DFT results

bilayer of GaSe-type Ga2SSe (Se-Ga-Ga-S from the bottom) on HfS2 in AbC CaaC stacking, atomic planes listed from the bottom, A/B/C for anions, layers strained to share one in-plane unit cell by LDA (remark: not checked against measurements) → energy relative to AbC AbbA stacking 61.84 meV per unit cell, vertical separation between the closest atomic planes of neighboring layers 3.562 Å, Δφ (electrostatic potential in vacuum, above minus below) -43.3 mV
bilayer of GaSe-type GaInS2 (S-Ga-In-S from the bottom) on PtSe2 in AbC BccB stacking, atomic planes listed from the bottom, A/B/C for anions, layers strained to share one in-plane unit cell by HSE06-D3(BJ) on r²SCAN+rVV10 geometries (remark: not checked against measurements; sensitive to the layer spacing, which this method didn't relax) → energy relative to AbC AbbA stacking 18.59 meV per unit cell
parallel bilayer of GaSe-type AlS on PtS2 midway between AbC AbbA and AbC BccB stacking, atomic planes listed from the bottom, A/B/C for anions, layers strained to share one in-plane unit cell by r²SCAN+rVV10 (remark: not checked against measurements) → energy relative to AbC AbbA stacking 14.10 meV per unit cell, vertical separation between the closest atomic planes of neighboring layers 3.249 Å, Δφ (electrostatic potential in vacuum, above minus below) 149.9 mV
bilayer of GaSe-type Ga2SSe (Se-Ga-Ga-S from the bottom) on PtSe2 in AbC BccB stacking, atomic planes listed from the bottom, A/B/C for anions, layers strained to share one in-plane unit cell by HSE06-D3(BJ) on r²SCAN+rVV10 geometries (remark: not checked against measurements; sensitive to the layer spacing, which this method didn't relax) → energy relative to AbC AbbA stacking 5.27 meV per unit cell